First-principles data

When a neutral Ge-on-Si antisite defect (site 1 of 3) in ordered Sn0.25Si0.25Ge0.5 (P1, #1) (24-atom supercell, elemental reference states) is calculated with LDA (remark: doubtful), the defect formation energy is -0.03 eV.